CH2CH2OH adsorbed on the Mo(110) surface precovered with 5.3 × 10^14 I atoms/cm², slab cell with a surface area of 1.12 nm² / rev-vdW-DF2 / shortest bond from adsorbate C to surface Mo 2.34 Å / shortest bond from adsorbate H to surface Mo 2.04 Å / shortest bond from adsorbate O to surface Mo 2.25 Å / longest C-H bond length within the adsorbate 1.14 Å / C-C bond length within the adsorbate 1.52 Å / C-O bond length within the adsorbate 1.47 Å